Crystal  Space group  System  Functional  Remark  ⁶⁹Ga isotropic hyperfine coupling [MHz]  Ga-69 dipolar hyperfine constant A_dip (A∥ = A_iso + 2A_dip) [MHz]
wurtzite GaN  P63mc  Fe on Ga's site next to interstitial N, charge +1, spin 5/2, about C1 symmetry, nucleus: Ga with 4 N at 1.94 to 1.95 Å, 3.16 Å from the atom with the most spin  PBEsol on HSE06 geometries  a state with opposed spins is lower; not HSE06's ground state; the isotropic part lacks core polarization  7.98  1.04